Calculations on a Zn atom (bonded to 5 O; 3.92 Å from the defect) at an O vacancy (charge 0; the missing O was bonded to 1 In, 2 Ga and 1 Zn; nearest metals Zn at 1.5 Å, Ga at 1.7 Å, Ga at 2.3 Å, In at 2.4 Å and Ga at 3.7 Å) in amorphous InGaZnO4 of low density (5.53 g/cm³) with DFT-r2SCAN (remark: not checked against measurements; a learned potential made the glass; with the core hole its sign may differ) yield a Zn 1s BE shift (initial state only) vs. mean Zn BE of the defect-free film of 0.07 eV and a defect-induced initial-state shift in the Zn 1s binding energy of the same atom of 0.01 eV. With DFT-r2SCAN, we obtain for a Zn atom (bonded to 4 O; 3.96 Å from the defect) at an O vacancy holding two H (charge +2; as one H on metal and a hydroxyl; the missing O was bonded to 3 In and 1 Zn; nearest metals Zn at 1.9 Å, In at 2.0 Å, In at 2.3 Å, In at 2.9 Å and Zn at 3.7 Å) in amorphous In-Ga-Zn-O (In:Ga:Zn = 1:1:2) (remark: not checked against measurements; a learned potential made the glass; without the cell's charged background, about 0.2 eV higher per unit of positive charge; with the core hole its sign may differ) a Zn 1s BE shift (initial state only) vs. mean Zn BE of the defect-free film of 0.22 eV and a defect-induced initial-state shift in the Zn 1s binding energy of the same atom of 0.17 eV. With DFT-r2SCAN, we obtain for a Zn atom (bonded to 5 O; to 4 O without the defect; 3.76 Å from the defect) at interstitial H (charge -1; as H on metal; nearest metals Ga at 1.6 Å, Zn at 1.9 Å, Zn at 2.6 Å, Ga at 2.7 Å and Ga at 3.1 Å) in amorphous In-Ga-Zn-O (In:Ga:Zn = 1:3:6) (remark: not checked against measurements; a learned potential made the glass; usually not the lowest form at this charge; without the cell's charged background, about 0.2 eV higher per unit of positive charge; with the core hole its sign may differ) a Zn 1s BE shift (initial state only) vs. mean Zn BE of the defect-free film of -0.32 eV and a defect-induced initial-state shift in the Zn 1s binding energy of the same atom of -0.14 eV. With DFT-r2SCAN, we obtain for a Zn atom (bonded to 4 O and 1 H; to 4 O without the defect; 1.74 Å from the defect) at interstitial H (charge -1; as H on metal; nearest metals Zn at 1.7 Å, Zn at 1.7 Å, In at 2.8 Å, Ga at 3.0 Å and Zn at 3.4 Å) in amorphous In-Ga-Zn-O (In:Ga:Zn = 1:1:4) (remark: not checked against measurements; a learned potential made the glass; usually not the lowest form at this charge; without the cell's charged background, about 0.2 eV higher per unit of positive charge; with the core hole its sign may differ) a Zn 1s BE shift (initial state only) vs. mean Zn BE of the defect-free film of 0.03 eV and a defect-induced initial-state shift in the Zn 1s binding energy of the same atom of 0.12 eV. With DFT-r2SCAN, we obtain for a Zn atom (bonded to 4 O; 3.62 Å from the defect) at interstitial H (charge +1; as a hydroxyl; nearest metals Zn at 2.4 Å, In at 2.7 Å, In at 2.7 Å, In at 2.7 Å and Ga at 3.4 Å) in amorphous In-Ga-Zn-O (In:Ga:Zn = 3:1:2) (remark: not checked against measurements; a learned potential made the glass; without the cell's charged background, about 0.2 eV higher per unit of positive charge; with the core hole its sign may differ) a Zn 1s BE shift (initial state only) vs. mean Zn BE of the defect-free film of 0.09 eV and a defect-induced initial-state shift in the Zn 1s binding energy of the same atom of 0.11 eV. Calculations on a Zn atom (bonded to 4 O; 3.98 Å from the defect) at an O vacancy (charge 0; the missing O was bonded to 3 In and 1 Ga; nearest metals Ga at 1.6 Å, In at 1.9 Å, In at 2.4 Å, In at 2.4 Å and Ga at 3.5 Å) in amorphous In-Ga-Zn-O (In:Ga:Zn = 2:1:2) with DFT-r2SCAN (remark: not checked against measurements; a learned potential made the glass; with the core hole its sign may differ) yield a Zn 1s BE shift (initial state only) vs. mean Zn BE of the defect-free film of 0.22 eV and a defect-induced initial-state shift in the Zn 1s binding energy of the same atom of 0.11 eV. With DFT-r2SCAN, we obtain for a Zn atom (bonded to 3 O and 1 H; to 4 O without the defect; 1.81 Å from the defect) at an O vacancy holding one H (charge -1; as H on metal; the missing O was bonded to 1 In, 1 Ga and 2 Zn; nearest metals In at 1.9 Å, Ga at 1.9 Å, Zn at 2.4 Å, Zn at 2.4 Å and Zn at 3.4 Å) in amorphous In-Ga-Zn-O (In:Ga:Zn = 2:1:3) (remark: not checked against measurements; a learned potential made the glass; it may ionize in a larger cell; metals trap two of the electrons, and in HSE06 such forms are almost never as stable as charge +1; without the cell's charged background, about 0.2 eV higher per unit of positive charge; with the core hole its sign may differ) a Zn 1s BE shift (initial state only) vs. mean Zn BE of the defect-free film of 0.63 eV and a defect-induced initial-state shift in the Zn 1s binding energy of the same atom of 0.66 eV. Calculations on a Zn atom (bonded to 5 O; 3.62 Å from the defect) at interstitial H (charge -1; as H on metal; nearest metals In at 1.9 Å, In at 1.9 Å, In at 3.1 Å, Zn at 3.1 Å and Zn at 3.2 Å) in amorphous In-Zn mixed oxide with a molar In-to-Zn ratio of 1:2 with DFT-r2SCAN (remark: not checked against measurements; a learned potential made the glass; usually not the lowest form at this charge; without the cell's charged background, about 0.2 eV higher per unit of positive charge; with the core hole its sign may differ) yield a Zn 1s BE shift (initial state only) vs. mean Zn BE of the defect-free film of -0.17 eV and a defect-induced initial-state shift in the Zn 1s binding energy of the same atom of -0.05 eV. Calculations on a Zn atom (bonded to 4 O; 3.76 Å from the defect) at an O vacancy holding two H (charge +2; as one H on metal and a hydroxyl; the missing O was bonded to 2 Ga and 1 Zn; nearest metals Ga at 1.7 Å, Zn at 1.9 Å, Ga at 2.5 Å, Ga at 3.1 Å and In at 3.5 Å) in amorphous In-Ga-Zn-O (In:Ga:Zn = 1:3:2) with DFT-r2SCAN (remark: not checked against measurements; a learned potential made the glass; without the cell's charged background, about 0.2 eV higher per unit of positive charge; with the core hole its sign may differ) yield a Zn 1s BE shift (initial state only) vs. mean Zn BE of the defect-free film of 0.23 eV and a defect-induced initial-state shift in the Zn 1s binding energy of the same atom of -0.11 eV. With DFT-r2SCAN, we obtain for a Zn atom (bonded to 4 O; 3.96 Å from the defect) at interstitial H (charge -1; as a hydroxyl; nearest metals In at 2.4 Å, Zn at 2.5 Å, Zn at 2.6 Å, Zn at 2.8 Å and Zn at 2.9 Å) in amorphous In-Zn mixed oxide with a molar In-to-Zn ratio of 1:3 (remark: not checked against measurements; a learned potential made the glass; it may ionize in a larger cell; metals trap two of the electrons, and in HSE06 such forms are almost never as stable as charge +1; includes a lasting rearrangement of the glass; without the cell's charged background, about 0.2 eV higher per unit of positive charge; with the core hole its sign may differ) a Zn 1s BE shift (initial state only) vs. mean Zn BE of the defect-free film of 0.49 eV and a defect-induced initial-state shift in the Zn 1s binding energy of the same atom of 0.16 eV. With DFT-r2SCAN, we obtain for a Zn atom (bonded to 4 O; 3.99 Å from the defect) at an O vacancy (charge 0; the missing O was bonded to 1 In, 1 Ga and 1 Zn; nearest metals Ga at 1.6 Å, Zn at 1.7 Å, In at 2.3 Å, In at 3.0 Å and Zn at 3.1 Å) in amorphous In-Ga-Zn-O (In:Ga:Zn = 4:2:3) (remark: not checked against measurements; a learned potential made the glass; with the core hole its sign may differ) a Zn 1s BE shift (initial state only) vs. mean Zn BE of the defect-free film of -0.16 eV and a defect-induced initial-state shift in the Zn 1s binding energy of the same atom of -0.09 eV.